ZrMn6Ge6 (Immm) by r²SCAN → energy of formation -0.27 eV per atom
tetragonal lithium calcium silicate (Li2CaSiO4) (No. 121) by PBE → energy of formation -2.68 eV per atom
tetragonal Rb2LiAgCl6 (No. 139) by r2SCAN+rVV10 → energy of formation -1.55 eV per atom
AgCrTiSe4 (Ima2) by r²SCAN → energy of formation -0.88 eV per atom
orthorhombic PtCdPb (No. 62) by r²SCAN → energy of formation -0.23 eV per atom
Pr2NiMnO6 double perovskite by r²SCAN → energy of formation -2.77 eV per atom
RbLi2As (Pmmn) by r2SCAN+rVV10 → energy of formation -0.70 eV per atom
cubic Rb2CaXeO6 (No. 225) by PBE → energy of formation -0.81 eV per atom
monoclinic Bi3InSn2Se8 (No. 12) by r2SCAN+rVV10 → energy of formation -0.48 eV per atom
Tl3PS6 (P1) by r²SCAN → energy of formation -0.35 eV per atom
hexagonal WCo3B2 (No. 191) by r²SCAN → energy of formation -0.05 eV per atom
LiFeCr2O8 (P-4) by r²SCAN → energy of formation -1.80 eV per atom
orthorhombic ScGa2 (No. 74) by PBE → energy of formation -0.56 eV per atom
rhombohedral CoReF6 (No. 148) by r²SCAN → energy of formation -2.30 eV per atom
trigonal rubidium aluminum sulfate (RbAl(SO4)2) (No. 147) by r²SCAN → energy of formation -2.06 eV per atom
monoclinic Sr3MoO6 (No. 14) by PBE → energy of formation -2.62 eV per atom